Computed values

InPd<sub>2</sub>Ti<sub>2</sub>, (100)-oriented film, ~11 Å thick, indexed on the ordered crystal's axes, outermost Pd replaced by Cu by DFT (r2SCAN) => computed energy band gap 0.00 eV
Ga<sub>5</sub>RuY [P4/mmm], Ag<sub>Ru</sub>, 1-in-4 replacement by DFT (r2SCAN) => unit cell dimension a 4.321 Å, c 6.848 Å, avg. dopant–NN distance (8 neighbors) 2.615 Å, change in average atomic volume 1.433 %